{"formula": "amorphous InGaZnO4 (cooled at 3 K/ps)", "case": "Ga atom (bonded to 5 O; 3.55 Å from the defect) at interstitial H (charge -1; as H on metal; nearest metals In at 1.8 Å, Zn at 1.9 Å, Zn at 2.1 Å, Zn at 2.3 Å and In at 3.2 Å)", "xc": "HSE06 on r2SCAN geometries", "remark": "such values missed their lab check; a learned potential made the glass; usually not the lowest form at this charge; includes a lasting rearrangement of the glass", "⁷¹Ga quadrupole coupling C_Q (eQV_zz/h) [MHz]": 13.0}
{"formula": "gaseous SnMe2(OMe)2", "case": "name: dimethoxodimethyltin", "xc": "ωB97M-V//ωB97X-D3(BJ)", "remark": "not checked against measurements", "ionisation energy (vertical) [eV]": 9.53, "IE_ad [eV]": 8.70, "electron affinity (adiabatic) [eV]": 0.16, "VDE (anion) [eV]": 1.96}
{"formula": "scission of a ring bond in cyclo[C(C)CCHCHCH]*, yielding CCHCHCHCC*, on Ru(0001)", "xc": "harmonic transition-state theory on RPBE//rev-vdW-DF2", "log10 k_fwd (s⁻¹) at 200 °C": 9.3, "log10 k_fwd (s⁻¹) at 300 °C": 10.2, "log10 k_fwd (s⁻¹) at 400 °C": 10.8, "log₁₀ of the backward rate constant k_b (s⁻¹) at 300 °C": 5.7}
{"formula": "adsorbed AlClF on Al/Rh-terminated RhAl(110)", "xc": "rev-vdW-DF2", "nearest surface Rh distance from adsorbate Al [Å]": 2.52, "shortest aluminum-aluminum bond from adsorbate to surface [Å]": 2.72, "nearest surface Al distance from adsorbate F [Å]": 1.94, "Al–Cl bond distance in the adsorbate [Å]": 2.11, "Al–F bond distance in the adsorbate [Å]": 1.81}
{"formula": "α-cristobalite SiO2(101) surface with 4.9 single silanol groups per nm²", "case": "O atom (in C6H18N3O3Sn; bonded to O and C; accepting an H bond from O) of the adsorbed product of the step O-Sn(NMe2)3* + O3 → O-Sn(NMe2)2(NMeCH2-OOOH)* (earlier: Sn(NMe2)4 binds at O-H and loses NMe2 as HNMe2), surface coverage 0.61 nm⁻²", "xc": "PBEsol ΔSCF on r2SCAN+rVV10 geometries", "remark": "its lab check passed, but had no case like this; the product may have lower forms; less sure, as electrons probably drifted into a level that the hole pulls down", "O 1s XPS peak position on a binding-energy scale zeroed at the adsorbate-free surface's vacuum level and calibrated with one measured line [eV]": 539.28, "O 1s binding energy shift relative to the substrate peak [eV]": 1.34}
{"formula": "wurtzite GaN with Mg on 12.5% of the cation sites and Hf on 12.5% of the cation sites", "case": "stress-free, one quasi-random Ga36Mg6Hf6N48 cell, single domain", "xc": "DFT (r2SCAN)", "remark": "not checked against measurements", "second-order elastic constant C11 [GPa]": 303, "second-order elastic constant C12 [GPa]": 131, "second-order elastic constant C13 [GPa]": 108, "second-order elastic constant C33 [GPa]": 275, "second-order elastic constant C44 [GPa]": 84}
{"formula": "*NH2NH → *NH2N + *H over W(110)", "xc": "RPBE//rev-vdW-DF2", "remark": "not checked against measurements", "Δ_rE for separately adsorbed species [eV]": -0.63}
{"formula": "surface reaction NH3(ads) + F(ads) → NH2(ads) + HF(ads) on Mo(110) bearing 10.7 preadsorbed F per nm²", "case": "1.12 nm² surface supercell", "xc": "RPBE//rev-vdW-DF2", "remark": "the layer rearranges into a higher form than its reference, and a lower one may exist; the layer has a lower arrangement that the search missed", "barrier height from the separately adsorbed reactants [eV]": 1.24}